Calculated properties

With TASK, we obtain for P_In near the HfO<sub>2</sub>/In-terminated InP(001) interface (3.6 Å into the InP from interface 1, the upper cation-terminated (001) face of InP against HfO2, at a site bonded to 4 P) (remark: one site in one model; a metastable level in HSE06; includes a wider rearrangement of the stack; its depth differs with its charge; the same calculation in HSE06 missed its lab check) an E(+2/+1) − E<sub>V</sub>, with E<sub>V</sub> of InP of 1.26 eV and an E(+1/0) − E<sub>V</sub>, with E<sub>V</sub> of InP of 1.02 eV.
With rev-vdW-DF2//r2SCAN+rVV10, we obtain for the reaction Hf* + 4 F* + 3 Al(CH3)3(g) → Hf vacancy + HfF(CH3)3(g) + 3 AlF(CH3)2(g) at a top Hf atom (originally bonded to 6 F) on HfOF<sub>2</sub> (amorphous) (1.39 nm² cell) (remark: r2SCAN+rVV10 missed its lab check on which materials etch; one site of one small amorphous model) an overall reaction energy, normalised to the number of atoms removed of 3.00 eV.
With transition-state theory on ωB97M-V//r2SCAN+rVV10, we obtain for the reaction [C2H5O]* + Hf(NMe2)4 → NMe2* + [C2H5O]Hf(NMe2)3 (Hf(NMe2)4 = tetrakis(dimethylamido)hafnium) at a full inhibitor layer of ethanol (bound by EtOH + OH* → C2H5O* + H2O; 5.9 per nm²) on amorphous HfO2 with 6.7 OH per nm² (1.19 nm² cell, gas at 10 Pa) (remark: not checked against measurements; from a constrained structure, not a true saddle; one patch of a glass that a learned potential made; with estimated vibrations) a log10 of the net rate per site in s⁻¹ at 150 °C, ignoring competing reactions of -26.1, a log10 of the net rate per site in s⁻¹ at 250 °C, ignoring competing reactions of -22.6 and a log10 of the net rate per site in s⁻¹ at 350 °C, ignoring competing reactions of -20.2.
Calculations on a Zn atom (bonded to 4 O; 2.46 Å from the defect) at interstitial H (charge +1; as a hydroxyl; nearest metals Zn at 2.5 Å, In at 2.5 Å, Ga at 2.5 Å, Zn at 2.6 Å and In at 2.7 Å) in amorphous In-Ga-Zn-O (In:Ga:Zn = 1:3:2) with r2SCAN meta-GGA (remark: not checked against measurements; a learned potential made the glass; without the cell's charged background, about 0.2 eV higher per unit of positive charge; with the core hole its sign may differ) yield an initial-state ΔBE(Zn 1s) vs. the Zn mean in the defect-free film of 0.60 eV and a change in the atom's initial-state Zn 1s binding energy on introducing the defect of 0.08 eV.
Calculations on a free-standing (010) film of 6 cation layers cut from polar orthorhombic (Pca21) ZrO2 (polar axis c, with 1 × (O added as a peroxide) on each face per 27 Å² cell) with HSE06 on r2SCAN+rVV10 geometries (remark: not checked against measurements; the k-mesh can miss a band edge) yield an average bulk-based EA of the two surfaces of 2.94 eV.
Calculations on a Ga atom (bonded to 4 O; 3.06 Å from the defect) (the lower in coupling of 2 such) at interstitial H (charge +1; as a hydroxyl; nearest metals Zn at 2.3 Å, Ga at 2.4 Å, Zn at 2.6 Å, Zn at 2.8 Å and Ga at 3.1 Å) in amorphous gallium zinc oxide with an atomic Ga:Zn ratio of 2:1 with r2SCAN meta-GGA (remark: such values missed their lab check; a learned potential made the glass) yield a ⁷¹Ga quadrupolar coupling constant C_Q of 8.2 MHz and an EFG asymmetry parameter η of 0.89.
Calculations on a homonuclear pair of neutral zinc atoms in isolation (lowest electronic state found, relative to the separate atoms) with scalar-relativistic Hartree-Fock (remark: not checked against measurements) yield a V(r = 1.2 Å) of 40.27 eV, a V(r = 1.3 Å) of 26.30 eV, a V(r = 1.4 Å) of 17.68 eV, a V(r = 1.5 Å) of 12.21 eV, a V(r = 1.6 Å) of 8.670 eV and a V(r = 1.8 Å) of 4.710 eV.
Calculations on the reaction (EtCp)* → cyclo[C(CHCH3)CHCHCHCH]* + H* on Ir(111) with rev-vdW-DF2 (remark: not checked against measurements) yield a surface reaction energy ΔE, each adsorbate in its own cell of -0.56 eV.